Calculated properties

With HSE06+D3(BJ), we obtain for the (11-20) surface of In3NP2 (P3m1) (5.9 Å film) a calculated band-gap energy of 1.35 eV.
Calculations on a two-dimensional (2D) nanosheet of Y$_4$ClF$_3$ with GGA-PBEsol (remark: doubtful: it includes the strain energy of another functional's geometry) yield an E$_{mix}$ (reference: YCl and YF sheets of the same type) of -30.60 meV atom⁻¹.